Computed values

PBEsol run on (110) intermetallic CaPtPdIn surface (F-43m), t_film = 9.4 Å finished: surface energy γ = 0.7 J m-2
PBEsol run on GdCd3 (P63/mmc), (10-10) surface, 11.4 Å film finished: surface energy γ = 1.0 J m-2
PBEsol run on (11-20) intermetallic Ag3Al surface (P-6m2), t_film = 7.2 Å finished: surface energy γ = 1.2 J m-2
PBEsol run on RbCaCl3 (rubidium calcium chloride) (P4/mbm), (100) face, t_film = 11.1 Å finished: surface energy γ = 0.3 J m-2
PET-OMat-S (machine-learned potential) run on (001) intermetallic FePt2 surface (I41/amd), t_film = 11.5 Å finished: surface energy γ = 2.2 J m-2
vdW-DF-cx run on MgRuCoSi (magnesium ruthenium cobalt silicide) (F-43m), (110) face, t_film = 10.3 Å (remark: doubtful: it includes the strain energy of another functional's geometry) finished: surface energy γ = 2.1 J m-2
PET-OMat-S (machine-learned potential) run on BaCaS2 (barium calcium sulfide) (P63/mmc), (11-20) face, t_film = 8.3 Å finished: surface energy γ = 0.6 J m-2
SevenNet-0 (machine-learned potential) run on (110) intermetallic Ti3MoCu2 surface (P4/mmm), t_film = 6.7 Å finished: surface energy γ = 1.7 J m-2
MACE-MPA-0 (machine-learned potential) run on (110) intermetallic MnFe8 surface (I4/mmm), t_film = 5.9 Å finished: surface energy γ = 2.5 J m-2
HSE12s run on Ti3Ir2CuGaAl2 (Amm2), (010) surface, 6.2 Å film (remark: doubtful: it includes the strain energy of another functional's geometry) finished: surface energy γ = 2.6 J m-2
r2SCAN+D3(BJ)-ATM run on (100) Ti2NbCN2 surface (I4mm), t_film = 4.6 Å finished: surface energy γ = 3.4 J m-2
vdW-DF2 run on (101) intermetallic Ta4Ir surface (I4/m), t_film = 9.0 Å (remark: doubtful: it includes the strain energy of another functional's geometry) finished: surface energy γ = 2.6 J m-2
r2SCAN+D3(BJ) run on Cs2PdAuO4 (cesium palladium gold oxide) (Amm2), (010) face, t_film = 10.4 Å finished: surface energy γ = 0.3 J m-2
r2SCAN run on Sc4InBiN2 (P-6m2), (11-20) surface, 8.2 Å film finished: surface energy γ = 1.2 J m-2
r2SCAN+SOC run on (001) intermetallic NbAu2 surface (Cmcm), t_film = 12.0 Å (remark: doubtful: it includes the strain energy of another functional's geometry) finished: surface energy γ = 1.2 J m-2
HSE06 run on Ca4Pt3Ag (R-3m), (10-10) surface, 7.1 Å film (remark: doubtful: it includes the strain energy of another functional's geometry) finished: surface energy γ = 0.8 J m-2